Computed values

## Tl3SO4F in P-43m
DFT-r2SCAN results
highest NQR line (O): 2.48 MHz
field gradient Vzz (F): 0.00 ×10²¹ V/m²

## Ga4PtMg in Cmcm
DFT-r2SCAN results
volume: 18 Å³ per atom

## GaPt3Ca2Si4 in P-4m2
DFT-r2SCAN results
field gradient Vzz (Ca): 1.50 ×10²¹ V/m²
field gradient's asymmetry (Ca): 0.40
quadrupole coupling size (Ca): 1.48 MHz
highest NQR line (Ca): 0.311 MHz
field gradient Vzz (Ga): -6.17 ×10²¹ V/m²
field gradient's asymmetry (Ga): 0.00

## Fr(O2)4 in Immm
DFT-r2SCAN results
field gradient Vzz (Fr): 11.3 ×10²¹ V/m²
field gradient's asymmetry (Fr): 0.45

## TcHgO4F in C2/m
r²SCAN+rVV10 results
electrons per atom (filled shells, Hg 5d): 9.8
band centre from the valence band top (filled shells, Hg 5d): -4.20 eV
electrons per atom (filled shells, Tc 4d): 4.2
band centre from the valence band top (filled shells, Tc 4d): -4.80 eV
electrons per atom (filled shells, O 2p): 4.7
band centre from the valence band top (filled shells, O 2p): -2.55 eV

## RhBa6Te2I3 in C2/m
r²SCAN+rVV10 results
states at Fermi level with spin-orbit coupling: 0.66 per eV per atom

## K2Mn(SeO3)2 in R-3m
r²SCAN+U results
gap slope with pressure: -74.5 meV/GPa
calculated gap slope with log volume: 3.90 eV
calculated least direct gap slope with log volume: 4.14 eV
log moment slope with log volume: 0.01
hydrostatic bulk modulus: 52.3 GPa

## CaKCsI4 in I4mm
r²SCAN+rVV10 shifted to the HSE06 gap results
refractive index at long wavelengths: 1.77
electronic permittivity: 3.14
refractive index at 589 nm: 1.82
birefringence at long wavelengths: 0.007
birefringence at 589 nm: 0.007
Abbe number: 25